DFT results

Q: What does optB86b-vdW give for CaIn₂ in No. 194?
A: The mass density is 5.61 g cm⁻³, the formation energy ΔE_cp relative to the most competing phases is -63 meV atom⁻¹ and the DOS at E_F is 0.17 per eV per atom.

Q: What does r2SCAN+rVV10 give for Sc3ZrO in P4/mmm?
A: The mass density is 4.30 g cm⁻³, the formation energy ΔE_cp relative to the most competing phases is 111 meV atom⁻¹, the cohesive energy is 5.49 eV atom⁻¹ and the DOS at E_F is 1.04 per eV per atom.

Q: What does HSE06 hybrid DFT give for CuGeAsTe in Pmn21?
A: The mass density is 5.75 g cm⁻³ and the formation energy ΔE_cp relative to the most competing phases is 10 meV atom⁻¹.

Q: What does rev-vdW-DF2 give for GeS₂ in No. 122?
A: The mass density is 3.20 g cm⁻³ and the formation energy ΔE_cp relative to the most competing phases is -81 meV atom⁻¹.
In the lab, GeS2 (orthorhombic, Fdd2) shows a density of 2.94 g/cm³ (single crystal).

Q: What does r2SCAN meta-GGA give for Tm₄GaS₂ in No. 63?
A: The mass density is 8.51 g cm⁻³, the formation energy ΔE_cp relative to the most competing phases is 4 meV atom⁻¹ and the DOS at E_F is 0.53 per eV per atom.

Task: estimate the r2SCAN+U result for MnCrO₄ in No. 63.
Answer: mass density 3.74 g cm⁻³ and formation energy ΔE_cp relative to the most competing phases 68 meV atom⁻¹

Q: What does r2SCAN meta-GGA give for Ba₃TeO₄Br₂ in No. 38?
A: The mass density is 5.21 g cm⁻³, the formation energy ΔE_cp relative to the most competing phases is 15 meV atom⁻¹ and the cohesive energy is 4.68 eV atom⁻¹.

Task: estimate the r2SCAN meta-GGA result for Sr₂Pt₄In₃ in No. 64.
Answer: mass density 11.11 g cm⁻³, formation energy ΔE_cp relative to the most competing phases 30 meV atom⁻¹, cohesive energy 4.53 eV atom⁻¹ and DOS at E_F 0.38 per eV per atom

Task: estimate the r2SCAN+rVV10 result for Sc₂BiTe in No. 194.
Answer: mass density 6.79 g cm⁻³, formation energy ΔE_cp relative to the most competing phases 12 meV atom⁻¹, cohesive energy 4.49 eV atom⁻¹ and DOS at E_F 0.61 per eV per atom

Task: estimate the r2SCAN meta-GGA result for ScZrN2 in P4/mmm.
Answer: mass density 5.83 g cm⁻³, formation energy ΔE_cp relative to the most competing phases -7 meV atom⁻¹, cohesive energy 6.92 eV atom⁻¹ and DOS at E_F 0.21 per eV per atom

Q: What does r2SCAN+U give for MgFeGe2O6 in C2/c?
A: The mass density is 4.76 g cm⁻³ and the formation energy ΔE_cp relative to the most competing phases is -1 meV atom⁻¹.

Q: What does r2SCAN meta-GGA give for antiperovskite Ba₃SnO?
A: The mass density is 5.55 g cm⁻³, the formation energy ΔE_cp relative to the most competing phases is -58 meV atom⁻¹, the cohesive energy is 4.07 eV atom⁻¹ and the DOS at E_F is 0.02 per eV per atom.

Task: estimate the r2SCAN meta-GGA result for Ti₄Rh₇Si₆ in No. 229.
Answer: mass density 7.46 g cm⁻³, formation energy ΔE_cp relative to the most competing phases 47 meV atom⁻¹, cohesive energy 5.92 eV atom⁻¹ and DOS at E_F 0.34 per eV per atom

Task: estimate the DFT (PBEsol) result for La₄CoSn in No. 12.
Answer: mass density 7.21 g cm⁻³, formation energy ΔE_cp relative to the most competing phases 12 meV atom⁻¹ and DOS at E_F 1.01 per eV per atom

Q: What does r2SCAN meta-GGA give for K₂PdC₂ in No. 164?
A: The mass density is 2.91 g cm⁻³, the formation energy ΔE_cp relative to the most competing phases is -25 meV atom⁻¹ and the cohesive energy is 4.27 eV atom⁻¹.

Q: What does r2SCAN meta-GGA give for YPtGa₃ in No. 107?
A: The mass density is 8.74 g cm⁻³, the formation energy ΔE_cp relative to the most competing phases is 13 meV atom⁻¹, the cohesive energy is 4.49 eV atom⁻¹ and the DOS at E_F is 0.38 per eV per atom.